{"compound": "threefold vacancy beside Ti in HfO2 at Δμ(O) = −1.6 eV", "method": "DFT-HSE06", "thermal trap depth of the first electron [eV]": 2.48, "U_eff [eV]": 0.724, "Eb [eV]": 0.527}
{"compound": "Sc3BTe", "space_group": "Pm-3m, no. 221", "method": "r²SCAN+rVV10", "magnetic moment [μB per atom]": 0.00}